Calculated properties

We ran rev-vdW-DF2 on a two-dimensional crystal of rhombohedral YCl (yttrium chloride) (R-3m) (1 layer) and found that its formation energy per atom is -1.56 eV atom⁻¹.